According to PET-OMat-S (machine-learned potential), RhIrFeW (#119) has an elastic constant C44 of 171.5 GPa, a Poisson's ratio (Hill average) of 0.233, a longitudinal speed of sound in a polycrystal of 4.917 km/s, a transverse speed of sound in a polycrystal of 2.901 km/s and an elastic Debye temperature of 396.5 K.

According to EAM (force field), NiPdFe (#107) has an elastic constant C44 of 87.64 GPa, a Poisson's ratio (Hill average) of 0.375, a longitudinal speed of sound in a polycrystal of 4.567 km/s, a transverse speed of sound in a polycrystal of 2.042 km/s and an elastic Debye temperature of 294.8 K.

At the PET-MAD-S 1.6 (machine-learned potential) level, Bi$_4$Mg$_5$Ca (#164) shows an elastic constant C44 of 18.20 GPa, a Poisson's ratio (Hill average) of 0.285, a longitudinal speed of sound in a polycrystal of 3.329 km/s, a transverse speed of sound in a polycrystal of 1.826 km/s and an elastic Debye temperature of 196.9 K.

According to PET-OMat-S (machine-learned potential), V4GaGeC2 (P-6m2) has an elastic constant C44 of 143.9 GPa, a Poisson's ratio (Hill average) of 0.221, a longitudinal speed of sound in a polycrystal of 7.111 km/s, a transverse speed of sound in a polycrystal of 4.254 km/s and an elastic Debye temperature of 613.0 K.